LAK run on YPO4 [P6222] (remark: doubtful) finished: hole mass (harmonic mean over directions) = 3.337 m_e
r2SCAN+rVV10 run on tetragonal Pb3Cd2S5 [I4/mmm], ε_biax = +0.75% in the (100) plane finished: hole mass (harmonic mean over directions) = 0.239 m_e, energy relative to the unstrained cell = 0.952 meV/atom, mean in-plane stress, positive in tension = 0.848 GPa